Calculated properties

NbNi6As (#221) by r2SCAN => net magnetic moment μ 0.00 Bohr magnetons per atom
Ba3O2Te (Cmcm), (010) surface by RPBE (remark: relaxed again to a b axis 10% longer than its try's) => adsorption energy of atomic hydrogen at the GGA-RPBE level 0.73 eV
RuOsSi2 (#4), H interstitial by r2SCAN (remark: may include the filling of a band) => E_b of one added H atom -1.04 eV
Sm2IrAg (P21/m) by PBEsol => formation enthalpy -0.52 eV atom⁻¹